DFT results

crystal & space group & system & method & remark & result \\
\hline
moly disilicide & P6₂22 & C40-type, sheared along [11̄00] on the (112̄1) plane, remaining stresses relaxed to zero & DFT-PBEsol & treated as a metal, though r2SCAN gives it a small gap & shear stress based on instantaneous area at a shear strain γ of 1.4% 2.44 GPa; shear stress based on instantaneous area at a shear strain γ of 3.5% 6.06 GPa; shear stress based on instantaneous area at a shear strain γ of 7% 11.7 GPa; shear stress based on instantaneous area at a shear strain γ of 10.5% 16.6 GPa; shear stress based on instantaneous area at a shear strain γ of 14% 20.4 GPa; shear stress based on instantaneous area at a shear strain γ of 17.5% 22.9 GPa \\
nickel monoaluminide & Pm3̄m & under (112)[111̄] shear, all other stress components relaxed & RPBE & past the first instability in r2SCAN & shear stress based on instantaneous area at a shear strain γ of 14% 8.28 GPa; shear stress based on instantaneous area at a shear strain γ of 17.5% 10.4 GPa; shear stress based on instantaneous area at a shear strain γ of 21% 12.3 GPa; shear stress based on instantaneous area at a shear strain γ of 24.5% 13.7 GPa; shear stress based on instantaneous area at a shear strain γ of 28% 14.3 GPa; shear stress based on instantaneous area at a shear strain γ of 31.5% 14.2 GPa \\